First-principles data

| Compound | Method | Remark | Activation energy for migration along [001] [eV] | Activation energy for migration along [1-30] [eV] | Lowest-direction migration energy relative to bulk [eV] | Migration barrier in the easiest direction minus the bulk's, plus the segregation energy [eV] |
|---|---|---|---|---|---|---|
| diffusion of the Al vacancy along the Σ5 (310)[001] symmetric tilt grain boundary in CsCl-type RhAl | RPBE | not checked against measurements | 0.95 | 2.86 | -1.00 | -1.15 |